Crystal	Space group	System	Functional	Remark	Result
Mg3ZnO4	R-3m	-	LDA	-	mean atomic volume 9 Å^3/atom
Ni$_2$BaSi$_2$	C2/m, no. 12	-	HSE06	doubtful: it includes the strain energy of another functional's geometry	E$_f$ -0.6 eV atom⁻¹
MoN	P6$_3$/mmc, no. 194	-	HSE06	-	mean density of states in a window of roughly ±0.2 eV centred on E$_F$ 0.276 states/eV per atom
AlAsO$_4$	Cmmm, no. 65	-	LDA	-	calculated electronic band gap 1.5 eV
Mo$_2$V$_4$N$_3$	C2, no. 5	-	HSE06	-	calculated electronic band gap 0.0 eV
GaPtLaAl$_2$	I4mm, no. 107	-	HSE06	-	mean density of states in a window of roughly ±0.2 eV centred on E$_F$ 0.397 states/eV per atom
CdAl4As4Se	R3m	-	LDA	doubtful	electron effective mass 0.34 mₑ
rock-salt InSe	-	+2.25% (001) biaxial strain	TPSS	doubtful: the k-mesh, or the interpolation on it, may be too coarse	mean atomic volume 26 Å^3/atom
RuFe$_2$Mn	I4/mmm, no. 139	-	r2SCAN	-	E$_f$ 0.6 eV atom⁻¹
TlSiS$_3$	P$\bar{3}$1m, no. 162	-	r²SCAN+D3(BJ)	-	E$_f$ -0.5 eV atom⁻¹
Ti$_3$TeO$_5$	P31m, no. 157	-	r²SCAN+D3(BJ)	-	E$_f$ -2.7 eV atom⁻¹
CH$_5$NO$_2$	Pc, no. 7	under 2 GPa	rVV10	-	lowest zone-centre optic mode frequency (negative when imaginary) 54.81 cm^-1